Computed values

At the r²SCAN level, C3 Hf2 Ti2 (C2/m, No. 12) (remark: metallic, and in good metals electrons carry most of the heat) shows an electronic thermal conductivity κ_e at 300 K estimated using the Wiedemann-Franz law of 36 W/mK, a ratio of bulk to shear moduli (K/G) of 1.29, a longitudinal wave velocity of 6.67 km/s, a v_t of 4.11 km/s, a Debye velocity of 4.54 km/s, a characteristic Debye temperature Θ of 574 K and a minimum lattice thermal conductivity of 1.5 W/mK.